DFT results

ωB97M-V//r2SCAN+rVV10 predicts that RuCp2 adsorbed on Ge(110), with one H on each top Ge atom (non-dissociative adsorption, θ = 0.74 nm⁻²) (remark: not checked against measurements) has an electronic adsorption energy ΔE_ads, exothermic negative of -0.49 eV. rev-vdW-DF2 predicts that the bond-breaking step (CH3)3CNH2* → (CH3)3CNH* + hydrogen adatom on molybdenum (110) with a preadsorbed N(CH3)2 density of 3.6 nm⁻² (1.12 nm² of surface per periodic cell) (remark: this method missed its lab check on clean surfaces' barriers; the layer rearranges into a higher form than its reference, and a lower one may exist) has an ETS − EIS, with the adsorbed reactant as initial state of 0.79 eV, an apparent activation energy relative to the gas-phase reactant of 0.60 eV and a change in transition-state energy from the clean surface, with both energies relative to the gas of 1.27 eV. PBEsol on HSE06 geometries gives a pair made of the oxygen self-interstitial and hafnium incorporated on the lanthanum sublattice in hexagonal La2O3 (space group P-3m1, no. 164) (spin-1/2 center with charge 0, near-Cs symmetry) (remark: this charge is never the stable one) a spin population summed over all Hf atoms of 0.00 electrons, a spin population summed over all La atoms of 0.01 electrons and a spin population summed over all O atoms of 0.99 electrons. rev-vdW-DF2 gives the band of the symmetric Si-C stretch of CH3 bonded to Si (mixed with the symmetric Si-O stretch of O bonded to two Si; one mode per cell) at the reacting site before the step O-SiMe3* + SiCl4 → O-SiCl3* + SiMe3Cl (earlier: SiMe3(NMe2) binds at O-H and loses NMe2 as HNMe2) on α-cristobalite SiO2(101) surface with 4.9 single silanol groups per nm² (cell covering 1.6 square nanometres) (remark: such values missed their lab check in r2SCAN+rVV10; less sure, as it couples to atoms that were held) a harmonic frequency of 579 cm⁻¹. PBEsol on r2SCAN+rVV10 geometries predicts that a shorted capacitor of polar (Pca21) Hf0.5Zr0.5O2 (111) between Ru(0001) electrodes (6 cation planes thick, ordered alloy, hcp Ru strained to fit the film, abrupt single-domain model, polarization counted from cubic fluorite, with Hf in place of all the outermost cations at its top interface, at the top electrode) (remark: the same calculation in r2SCAN+rVV10 missed its lab check; includes any change in the interface's bonding) has a change in electron barrier height on polarisation reversal (pointing away from the electrode minus towards it) of -0.15 eV. HSE06 on r2SCAN+rVV10 geometries predicts that polar orthorhombic (Pca21) ZrO2 (clamped to the polar phase's (101) plane at -2% biaxial strain, in its own lowest orientation) (remark: not checked against measurements) has an E_HOMO − E_HOMO(polar Pca2_1 film), anion-aligned of 0.00 eV and a conduction band minimum relative to that of the polar Pca21 film (aligned at the anions) of 0.00 eV. rev-vdW-DF2 gives single H atom adsorbed on Ru(0001) with 1.9 preadsorbed hexafluoroacetylacetonate ligands per nm² (1.59 nm² cell, hfac: hexafluoroacetylacetonate) (remark: this method missed its lab check on clean surfaces) a H2(g)-referenced formation energy of -0.70 eV. PBEsol on HSE06 geometries predicts that a pair made of fluorine incorporated on the nitrogen sublattice and cadmium incorporated on the gallium sublattice in alpha-GaN (charge 0, spin 1/2, about C1 symmetry, nucleus: N with 4 Ga at 1.93 to 1.95 Å, 1.94 Å from the atom with the most spin, the higher in isotropic coupling's size of 2 such) (remark: this charge is never the stable one) has a ¹⁴N isotropic hyperfine coupling constant of 30.7 MHz, a ¹⁴N dipolar HFCC A_dip (A∥ = A_iso + 2A_dip) of 2.93 MHz, a ¹⁴N nuclear quadrupole coupling constant of -0.23 MHz and a spin density integrated over the atom's Voronoi cell of 0.069 electrons. RPBE gives one adsorbed titanium atom at a step with a triangular microfacet (B type) on the (0001) surface of cobalt a distance to the closest Co atom at the foot of the step of 2.35 Å, a Bader partial charge at the base of the step of 1.04 e and an absolute Hirshfeld spin moment at the foot of the step of 1.14 μ_B. HSE06 ΔSCF on r2SCAN+rVV10 geometries gives a C atom (bonded to 3 H and C) of intact adsorbed acetic acid on fluorinated wurtzite ZnO(10-10), with 11.9 F per nm² (coverage 0.75 per nm²) (remark: its lab check passed, but had no case like this; the surface is metastable, as it has a lower form) a binding energy Eb of the carbon 1s level with respect to the vacuum level of the surface without adsorbates (calibrated to one measured line) of 291.63 eV. RPBE on r2SCAN+rVV10 geometries predicts that the Mo(110)/wz-Al0.67Sc0.33N(0001)/Mo(110) heterostructure under short-circuit conditions (8 cation planes thick, ordered alloy with zigzag chains of the rarer cation, bcc Mo strained to fit the film, abrupt single-domain model, with 1/3 N removed for each outermost cation at its top interface) (remark: not checked against measurements) has an average electron barrier of the two contacts, poled up minus poled down of -0.10 eV and a Eup − E_down per unit area of 0.44 J/m2. r2SCAN ΔSCF on r2SCAN+rVV10 geometries predicts that a surface Si atom (bonded to 3 Si and 4 Ti, and to O of the adsorbate; level with the adsorbate-free surface's top heavy atom) beside intact adsorbed SO2 on pristine (001) facet of C54-type TiSi2 (adsorbate coverage of 0.64 per nm²) (remark: its lab check passed, but had no case like this; the thin slab distorts; the surface is metastable, as it has a lower form; at best metastable, as a reacted form is lower) has a Si 2p3/2 BE (vs. EF, one-point calibration to experiment) of 99.79 eV, a Si 2p3/2 CLS relative to the substrate component of 0.81 eV, a Si 2p3/2 XPS shift due to initial-state effects, measured from the substrate's own peak of 0.82 eV and a Si 2p3/2 XPS shift due to final-state effects, measured from the substrate's own peak of -0.01 eV. r2SCAN-D4/SMD//B3LYP-D4 predicts that the aqueous SiF3-OSi(OH)3 + H3PO4 reaction (Si–O cleavage, SiO2 cluster model) (explicit solvation by 2 further H2O, 1 mol dm⁻³ etchant, by an associative mechanism) (remark: this method missed its lab check; the vibrations don't confirm a saddle) has a Gibbs free energy of the fourth transition state (Si-O bond cleavage) relative to the separated reactants at 25 °C of 36.3 kJ mol⁻¹. PBEsol on HSE06 geometries predicts that a pair made of phosphorus incorporated on the silicon sublattice and magnesium incorporated on the silicon sublattice in β-Si3N4 (charge 0, spin 1/2, about C1 symmetry, nucleus: N with 2 Si at 1.74 Å and 1 Mg at 2.00 Å, with the most spin) has a ¹⁴N isotropic hyperfine coupling constant of 13.6 MHz, a ¹⁴N dipolar HFCC A_dip (A∥ = A_iso + 2A_dip) of 25.4 MHz, a ¹⁴N nuclear quadrupole coupling constant of 3.23 MHz and a spin density integrated over the atom's Voronoi cell of 0.531 electrons. RPBE//r2SCAN+rVV10 predicts that the reaction SiH2(g) + H* → SiH3* (insertion in a surface bond) at a surface Si atom on H-terminated 3C-SiC(001)-(2×1) (cell cross-section 1.52 nm² parallel to the surface) (remark: not checked against measurements; a structure isn't fully relaxed) has a precursor-state adsorption energy before reaction (negative = bound) of -0.54 eV and a reaction energy relative to the separated reactants of -2.11 eV. transition-state theory with Eckart tunneling on PBE0-D3(BJ)//ωB97X-D3(BJ) gives the gas-phase reaction HfCp2Cl2 + cyclo[OSiH2OSiH2] → Hf(OSiH2OSiH2(cyclo[CHCHCHCHCH]))CpCl2 (second reactant: a molecular model of a siloxane ring of two Si; surface modeled: silica) (remark: not checked against measurements) a log10 of the high-pressure-limit rate constant (cm³ molecule⁻¹ s⁻¹) at 100 °C of -22.9, a log10 of the high-pressure-limit rate constant (cm³ molecule⁻¹ s⁻¹) at 200 °C of -21.3, a log10 of the high-pressure-limit rate constant (cm³ molecule⁻¹ s⁻¹) at 300 °C of -20.2 and a log10 of the high-pressure-limit rate constant (cm³ molecule⁻¹ s⁻¹) at 400 °C of -19.4. DFT (r2SCAN) gives an In atom (neighbours O at 2.06, 2.07, 2.07, 2.09 and 2.43 Å; nearest metal Ga at 2.94 Å; 2.76 Å from the defect) at interstitial H (charge +1; as a hydroxyl; nearest metals In at 2.5 Å, In at 2.6 Å, In at 2.8 Å, In at 2.9 Å and Ga at 3.1 Å) in amorphous indium gallium zinc oxide with an atomic ratio of In:Ga:Zn = 2:3:1 (remark: such values missed their lab check, which had only other elements; a learned potential made the glass) a ¹¹⁵In quadrupolar coupling constant C_Q of 498 MHz and a quadrupolar asymmetry parameter ηQ of 0.37. DFT (r2SCAN) predicts that the zirconium–vacancy pair moving on the tin sublattice in tetragonal rutile SnO2 (path: the lowest for long-range travel, charge -4) (remark: not checked against measurements) has a lowest principal component of the activation elastic dipole tensor, transition state minus the orientation average of the ground state (positive if the crystal expands) of -12.9 eV, an intermediate principal component of the activation elastic dipole, saddle point minus orientation-averaged ground state (positive if it expands the crystal) of -8.5 eV and a largest principal value of the saddle-point elastic dipole tensor relative to the orientationally averaged ground-state dipole tensor (positive for lattice expansion) of 12.0 eV. DFT (r2SCAN) gives a free-standing [110] nanowire (d = 0.59 nm) of TaN (space group Fm-3m, no. 225) (modeled as a periodic Ta4N4 cell of 8 atoms) a proportion of bulk bonds up to 2.64 Å long missing from the unrelaxed as-cut structure of 33 % and a share of atoms with fewer nearest neighbours than in the bulk (ideal cut) of 100 %. r2SCAN with a full core hole gives an O atom (neighbours Ga at 1.82 Å (which has 5 O), Ga at 1.82 Å (4 O), Ga at 1.93 Å (5 O)) in amorphous Ga2O3 (defect-free, quenched sample 7, 1 eV broadening, energy scale calibrated to ZnO's measured peak) (remark: not checked against measurements; a learned potential made the glass) an absolute height of the 1st of 3 peaks in the oxygen K-edge absorption spectrum of 1.04 Mb, an O K-edge XANES peak height (absolute cross section, 2nd of 3 peaks) of 0.88 Mb and a peak absorption cross section σ_peak at the oxygen K edge (3rd peak out of 3) of 0.45 Mb. LAK with a full core hole on r2SCAN geometries predicts that an O atom (neighbours Ga at 1.85 Å (which has 4 O), Zn at 1.91 Å (4 O), In at 2.11 Å (5 O)) in amorphous indium gallium zinc oxide with an atomic ratio of In:Ga:Zn = 1:1:4 (quenched structure 5, no defects, broadening of 1 eV, energy axis shifted so the ZnO peak matches experiment) (remark: not checked against measurements; a learned potential made the glass) has an absolute height of the 1st of 4 peaks in the oxygen K-edge absorption spectrum of 0.88 Mb, an O K-edge XANES peak height (absolute cross section, 2nd of 4 peaks) of 0.76 Mb, a peak absorption cross section σ_peak at the oxygen K edge (3rd peak out of 4) of 0.60 Mb and a σ_peak (O K-edge, peak 4 of 4) of 0.40 Mb. r2SCAN+rVV10 predicts that the etch step (*Si)(*SiF)2SiF + H(g) → Si-H-Si, with the radical bridging the two atoms whose bond has parted (H• breaking the Si-Si chain bond) on slab of Si(110) whose top-layer atoms are each capped with one F (computational cell spanning 1.25 nm² in the surface plane) has an outward dipole difference per cell, μ_final − μ_initial, between the surfaces after and before the step, with any gaseous product desorbed of 0.11 e Å. r2SCAN+rVV10 predicts that a B atom (bonded to 3 Cl, and to O of the surface) of intact adsorbed BCl3 on Si0.5Ge0.5(100) surface with OH bound to the Si atom and H to the Ge atom of each dimer, on alternating sides of the row (adsorbate coverage of 0.82 per nm²) (remark: one random arrangement of the alloy) has a smallest bonded B–Cl distance of 1.81 Å, a longest B–Cl bond length of 1.86 Å, a boron–oxygen bond distance to the surface of 1.54 Å and a vertical position with respect to the top non-H surface atom prior to adsorption of 0.8 Å. PBEsol on r2SCAN+rVV10 geometries gives an isolated slab with 2 metal-atom layers built from bulk ferroelectric Pca21 HfO2 in the (010) orientation (bulk P ∥ c, clean slab) (remark: not checked against measurements; it may have no barrier to the lower form; only metastable) a γ_surf (mean of both faces) of 1.79 J/m2, an energy measured from that of the bulk P21/c monoclinic structure of 1533.0 meV per cation and an absolute difference in E_vac between the top and bottom surfaces of 0.01 eV. optB88-vdW//rev-vdW-DF2 gives OH on the hfac-covered Rh(211) surface (1.7 hfac nm⁻²) (1.78 nm² cell, hfac: hexafluoroacetylacetonate) (remark: the same calculation in rev-vdW-DF2 missed its lab check on clean surfaces; the layer has a lower arrangement that the search missed; the search may have missed a lower arrangement of the layer) a formation energy (reference species: H2O(g), H2(g)) of -0.65 eV. optB88-vdW//rev-vdW-DF2 predicts that the reaction Ni(Me-amd)2(g) + SiH4(g) → Ni(s) + [CH3][N]1[SiH]2[N]([CH3])[C]12[CH3](g) + C2H6(g) + 2 CH2NH(g) (Me-amd: N,N'-dimethylacetamidinate) (remark: this method missed its lab check, putting depositions too far uphill) has a reaction energy without zero-point or thermal corrections of 0.51 eV, a Gibbs free energy change at 200 °C for gaseous reactants and products each at 1 bar of -1.03 eV, a Gibbs free energy change at 300 °C for gaseous reactants and products each at 1 bar of -1.36 eV and a Gibbs free energy change at 400 °C for gaseous reactants and products each at 1 bar of -1.69 eV. PBEsol on r2SCAN+rVV10 geometries gives a ferroelectric Pca2_1 Hf0.5Zr0.5O2(001) film sandwiched between Mo(110) electrodes under short-circuit conditions (8 cation layers thick, ordered cation sublattice, bcc Mo matched to the film's in-plane cell, single-domain model with abrupt interfaces, polarization taken relative to cubic fluorite, Nb-substituted first electrode plane at the top interface, polarization pointing away from that interface) (remark: not checked against measurements) a ΔSBH_n (top interface, relative to unmodified) of -0.48 eV. ωB97M-V/SMD//B3LYP-D4 predicts that the B(OH)2-OSi(OH)3 + H3PO4 reaction in water (B–O cleavage, borosilicate glass cluster model) (A-type (associative) path, +1 explicit H2O, 1 M etchant) (remark: this method missed its lab check) has a reactant complex (RC) electronic energy relative to infinitely separated reactants of -58.2 kJ mol⁻¹, an electronic energy change from the separated reactants to the first transition state (forming the B-O bond) of -25.8 kJ mol⁻¹, a relative electronic energy of the adduct intermediate (separated reactants set to zero) of -29.2 kJ mol⁻¹, an electronic energy of TS2 (B-O bond cleavage and H transfer) relative to the separated reactants of -14.2 kJ mol⁻¹ and an electronic energy of the post-reactive complex measured from the reactants at infinite separation of -45.6 kJ mol⁻¹. PBE0-D3(BJ)/SMD//B3LYP-D4 gives wet-etch cleavage of the Hf–O bond of Hf(OH)3–OAl(OH)2(H2O) (doped/mixed HfO2 cluster model) by HF(aq) with H3O⁺(aq) (3 additional explicit water molecules, 1 M preassociated etchant, incoming ligand binds to the metal first) (remark: this method missed its lab check; the metal has fewer neighbors than in many solids, so may react far more easily than its film; the metal may hold too few waters; ωB97M-V's barriers on metals are below measured ones; forms with a further bridge, which can be much lower, were left out) a per-bond log10 TST rate (rate in s⁻¹) for 1 M preassociated etchant at T = 25 °C of 4.6. LAK + Landauer transport gives the F impurity in a Σ3 [1-10](112) symmetric tilt boundary of FCC Cu (on Cu sites, solute coverage 3.19 atoms/nm²) (remark: the same calculation in r2SCAN missed its lab check on pure metals' clean boundaries; the solute changed the boundary's structure; may not be converged) an increase in resistance-area product over the clean boundary of 0.418 fΩ m², a specific resistance of 0.527 fΩ m², a R̄ of 37.2 % and a ballistic Landauer conductance per unit area of 0.7066 ×10¹⁵ S/m². PBE0-D3(BJ)//ωB97X-D3(BJ) predicts that the reactant complex of the gas-phase abstraction Ti(N(CH3)2)3Cp + CH3 → Ti(CH3NCH2)(N(CH3)2)2Cp + CH4 (S = 1/2) (remark: not checked against measurements) has a relative enthalpy at 298 K (vs. separated reactants) of -7.6 kJ mol⁻¹. transition-state theory on rev-vdW-DF2//r2SCAN+rVV10 predicts that the reaction CH3* → CH2* + H* (decomposition of an adsorbed fragment; the group's H moves to a surface Ga atom that is two bonds from its site, and its C atom bonds to a surface As atom that is bonded to its site) at two bonded surface atoms (Ga-CH3 and As-H) on otherwise uncovered (110) surface of GaAs (cell cross-section 1.35 nm² parallel to the surface) (remark: r2SCAN+rVV10 missed its lab check on barriers) has a log10[k(400 °C)/s⁻¹] of -8.9, a log10[k(550 °C)/s⁻¹] of -4.9 and a log10[k(700 °C)/s⁻¹] of -2.1.